reaction PtF6* → PtF5* + F* on Si-terminated PtSi(011) (axes b < a < c) precovered with 3.8 CH3 per nm², lateral cell area: 1.58 nm² / harmonic transition-state theory on RPBE//rev-vdW-DF2 (remark: any barrier to entering the layer is left out; no saddle, as the path falls straight to the products; may be too fast, as any rise to the separated fragments isn't counted; further bonds break past the saddle) / log10 of the reaction probability per collision from the gas (300 °C, if the layer doesn't block it): 0.0
reaction Ru(Me-amd)2(CO)2* → Ru(Me-amd)2(CO)* + CO* on Ru(0001) precovered with 7.5 O per nm², 1.59 nm² cell, Me-amd: N,N'-dimethylacetamidinate / harmonic transition-state theory on RPBE//rev-vdW-DF2 (remark: the barrier may be far too high, as the path may not begin at the reactant's lowest pose; may be too fast, as any rise to the separated fragments isn't counted) / log10 of the reaction probability per collision from the gas (300 °C, if the layer doesn't block it): -28.0
elementary step MoO2Br2* → MoOBr2* + O* on Al-covered Mo(321) with 5.4 preadsorbed Al atoms per nm², lateral cell area: 1.11 nm² / harmonic transition-state theory on optB88-vdW//rev-vdW-DF2 (remark: the same calculation in rev-vdW-DF2 missed its lab check on clean surfaces' barriers; may be too fast, as any rise to the separated fragments isn't counted) / log10 of the reaction probability per collision from the gas (300 °C): 0.0
reaction AlH3(N(CH3)3)* → AlH2(N(CH3)3)* + H* on Al/Co-terminated CoAl(110) precovered with 6.6 Cl per nm², lateral cell area: 0.91 nm² / harmonic transition-state theory on r2SCAN+rVV10//rev-vdW-DF2 (remark: the same calculation in rev-vdW-DF2 missed its lab check on clean surfaces' barriers; the energy of spin polarization is rev-vdW-DF2's; the layer rearranges into a higher form than its reference, and a lower one may exist; the slab's lower magnetic state isn't used; may be too fast, as any rise to the separated fragments isn't counted) / log10 of the reaction probability per collision from the gas (300 °C, if the layer doesn't block it): 0.0
reaction Ir(C2H4)2(Cp)* → Ir(cyclo[CCHCHCHCH])(C2H4)2* + H* on Ir(211) precovered with 7.7 NH per nm², lateral cell area: 1.82 nm² / harmonic transition-state theory on r2SCAN+rVV10//rev-vdW-DF2 (remark: the same calculation in rev-vdW-DF2 missed its lab check on clean surfaces' barriers; any barrier to entering the layer is left out; may be too fast, as any rise to the separated fragments isn't counted) / log10 of the reaction probability per collision from the gas (300 °C, if the layer doesn't block it): -0.1
reaction Ti(N(CH3)2)2Cl2* → Ti(CH3NCH2)(N(CH3)2)Cl2* + H* on Al-terminated Al3Ti(110) precovered with 2.9 CH3CH(CH2)CH3 per nm², lateral cell area: 1.4 nm² / harmonic transition-state theory on RPBE//rev-vdW-DF2 (remark: the layer rearranges into a higher form than its reference, and a lower one may exist; the search may have missed a lower arrangement of the layer; may be too fast, as any rise to the separated fragments isn't counted) / log10 of the reaction probability per collision from the gas (300 °C, if the layer doesn't block it): -42.4
the reaction Rh(C2H4)2(acac)* → Rh(C2H4)2* + acac* on Rh(211) precovered with 1.7 acac per nm², 1.78 nm² cell, acac: acetylacetonate / harmonic transition-state theory on r2SCAN+rVV10//rev-vdW-DF2 (remark: the same calculation in rev-vdW-DF2 missed its lab check on clean surfaces' barriers; a lower path may have been missed; any barrier to entering the layer is left out; DFT didn't follow the whole path; the slab's lower magnetic state isn't used; may be too fast, as any rise to the separated fragments isn't counted) / log10 of the reaction probability per collision from the gas (300 °C, if the layer doesn't block it): 0.0
SiH2Cl2* → SiHCl2* + H* on Br-precovered, Si-terminated tetragonal WSi2(112) (6.4 Br/nm²), lateral cell area: 1.24 nm² / harmonic transition-state theory on optB88-vdW//rev-vdW-DF2 (remark: the same calculation in rev-vdW-DF2 missed its lab check on clean surfaces' barriers; the layer has a lower arrangement that the search missed; the barrier may be too high, as the path starts above the reactants' lowest state; the surface itself rearranges; the layer rearranges into a higher form than its reference, and a lower one may exist) / log10 of the reaction probability per collision from the gas (300 °C, if the layer doesn't block it): -14.1
Si3H8* → SiH3SiH2SiH2* + H* on the Si-terminated CoSi2(111) surface with 3.4 acac/nm² preadsorbed, 1.49 nm² cell, acac: acetylacetonate / harmonic transition-state theory on RPBE//rev-vdW-DF2 (remark: the layer has a lower arrangement that the search missed) / log10 of the reaction probability per collision from the gas (300 °C, if the layer doesn't block it): -28.8
reaction SiH3N(CH3)2* → N(CH3)2* + SiH3* on Si-terminated TaSi2(10-12) whose surface already holds 7.9 CH3 per nm², lateral cell area: 1.53 nm² / harmonic transition-state theory on RPBE//rev-vdW-DF2 (remark: the layer has a lower arrangement that the search missed; the saddle has no imaginary mode on a rigid slab; the surface itself rearranges; the layer rearranges into a higher form than its reference, and a lower one may exist; may be too fast, as any rise to the separated fragments isn't counted) / log10 of the reaction probability per collision from the gas (300 °C, if the layer doesn't block it): -32.6
F loss from NbF5* to give NbF4* and F* on the Si-terminated (10-12) facet of NbSi2 already carrying 13.7 Si adatoms per nm², lateral cell area: 1.53 nm² / harmonic transition-state theory on r2SCAN+rVV10//rev-vdW-DF2 (remark: the same calculation in rev-vdW-DF2 missed its lab check on clean surfaces' barriers; the layer has a lower arrangement that the search missed; may be too fast, as any rise to the separated fragments isn't counted) / log10 of the reaction probability per collision from the gas (300 °C): 0.0
the reaction Rh(CH2CHCH2)(CO)2* → Rh(CH2CCH2)(CO)2* + H* on Si-terminated MnP-type RhSi(011) (axes b < a < c) precovered with 7.6 CH3 per nm², 1.58 nm² cell / harmonic transition-state theory on rev-vdW-DF2 (remark: this method missed its lab check on clean surfaces' barriers; the barrier may be far too high, as the path may not begin at the reactant's lowest pose; the layer rearranges into a higher form than its reference, and a lower one may exist; the search may have missed a lower arrangement of the layer; the barrier may be too low, as DFT didn't follow the whole path; may be too fast, as any rise to the separated fragments isn't counted) / log10 of the reaction probability per collision from the gas (300 °C, if the layer doesn't block it): -16.8
the reaction MoO2Br2* → MoOBr2* + O* on Si-terminated tetragonal MoSi2(112) precovered with 16.9 Si per nm², 1.24 nm² cell / harmonic transition-state theory on r2SCAN+rVV10//rev-vdW-DF2 (remark: the same calculation in rev-vdW-DF2 missed its lab check on clean surfaces' barriers; the layer has a lower arrangement that the search missed; the barrier may be too high, as the path starts above the reactants' lowest state; the surface itself rearranges; counts from the reactant's rearranged layer; the top may be too high, as its layer is in a higher form than the reactant's; may be too fast, as any rise to the separated fragments isn't counted) / log10 of the reaction probability per collision from the gas (300 °C): 0.0
reaction Cu(hfac)(vtms)* → Cu(CF3C(O)CC(CF3)O)(vtms)* + H* on Al-terminated θ-CuAl2(001) precovered with 21.9 Cu per nm², 1.83 nm² cell, hfac: hexafluoroacetylacetonate, vtms: vinyltrimethylsilane, SiC5H12 / harmonic transition-state theory on optB88-vdW//rev-vdW-DF2 (remark: the same calculation in rev-vdW-DF2 missed its lab check on clean surfaces' barriers; the surface itself rearranges; counts from the reactant's rearranged layer; the top may be too high, as its layer is in a higher form than the reactant's; the layer is metastable; may be too fast, as any rise to the separated fragments isn't counted) / log10 of the reaction probability per collision from the gas (300 °C): -0.2
the reaction SiI3OCH3* → CH3O* + SiI3* on Si-terminated HfSi(210) (axes b < c < a) / harmonic transition-state theory on r2SCAN+rVV10//rev-vdW-DF2 (remark: the same calculation in rev-vdW-DF2 missed its lab check on barriers; the path may rise further; it probably has a faster way to split; only an estimate, as no saddle converged) / log10 of the reaction probability per collision from the gas (300 °C): 0.0
reaction NiCp(NO)* → Ni(Cp)* + NO* on Ni/Si-terminated NiSi(111) precovered with 5.2 CH3 per nm², lateral cell area: 1.16 nm² / harmonic transition-state theory on RPBE//rev-vdW-DF2 (remark: the layer rearranges into a higher form than its reference, and a lower one may exist; may be too fast, as any rise to the separated fragments isn't counted) / log10 of the reaction probability per collision from the gas (300 °C, if the layer doesn't block it): -21.3
reaction SiH2I2* → SiHI2* + H* on Si-terminated C54-TiSi2(111) precovered with 3.9 (Cp) per nm², lateral cell area: 1.82 nm² / harmonic transition-state theory on optB88-vdW//rev-vdW-DF2 (remark: the same calculation in rev-vdW-DF2 missed its lab check on clean surfaces' barriers; the layer has a lower arrangement that the search missed; the layer rearranges into a higher form than its reference, and a lower one may exist; any barrier to entering the layer is left out; only an estimate, as no saddle converged) / log10 of the reaction probability per collision from the gas (300 °C, if the layer doesn't block it): -10.6
the reaction Si2Cl6* → SiCl2SiCl3* + Cl* on Si-terminated Mo3Si(110) precovered with 14.8 F per nm², 1.35 nm² cell / harmonic transition-state theory on optB88-vdW//rev-vdW-DF2 (remark: the same calculation in rev-vdW-DF2 missed its lab check on clean surfaces' barriers; the layer has a lower arrangement that the search missed; the surface itself rearranges; counts from the reactant's rearranged layer; the top may be too high, as its layer is in a higher form than the reactant's; may include a further rebuilding of the surface; a lower path may have been missed; may be too fast, as any rise to the separated fragments isn't counted) / log10 of the reaction probability per collision from the gas (300 °C, if the layer doesn't block it): -22.0
elementary step NiCl2* → NiCl* + Cl* on NiAl(110) (Al/Ni termination, CH3 precoverage 7.5 nm⁻²), lateral cell area: 0.94 nm² / harmonic transition-state theory on rev-vdW-DF2 (remark: this method missed its lab check on clean surfaces' barriers; the layer has a lower arrangement that the search missed; the saddle has no imaginary mode on a rigid slab; the layer rearranges into a higher form than its reference, and a lower one may exist; the barrier may be too low, as DFT didn't follow the whole path) / log10 of the reaction probability per collision from the gas (300 °C, if the layer doesn't block it): 0.0
dissociation of AlH(CH3)2* into AlH(CH3)* and CH3* on the Al-terminated Al3Ta(110) slab precovered by CH3 at 8.6 per nm², lateral cell area: 1.4 nm² / harmonic transition-state theory on optB88-vdW//rev-vdW-DF2 (remark: the same calculation in rev-vdW-DF2 missed its lab check on clean surfaces' barriers; the layer has a lower arrangement that the search missed; the surface itself rearranges; the layer rearranges into a higher form than its reference, and a lower one may exist; any barrier to entering the layer is left out; only an estimate, as no saddle converged; may be too fast, as any rise to the separated fragments isn't counted; a reactant or product has no intact minimum) / log10 of the reaction probability per collision from the gas (300 °C, if the layer doesn't block it): -8.6
reaction Ni(CH2CHCH2)(Cp)* → Ni(CH2CCH2)(Cp)* + H* on Si-terminated NiSi2(111) precovered with 5.2 I per nm², lateral cell area: 1.15 nm² / harmonic transition-state theory on rev-vdW-DF2 (remark: this method missed its lab check on clean surfaces' barriers; any barrier to entering the layer is left out; may be too fast, as any rise to the separated fragments isn't counted) / log10 of the reaction probability per collision from the gas (300 °C, if the layer doesn't block it): -4.7